Crystal	Space group	System	Functional	Remark	Direction-averaged residual resistivity per atomic percent in the dilute limit [μΩ cm per at.%]
Ni$_5$Al$_3$	Cmmm	O at a vacancy of Ni near Ni on Al's site, replacing one 4j Al atom, with the a axis shorter than b	LAK + defect scattering theory	not checked against measurements; probably only metastable against splitting into two defects	43.3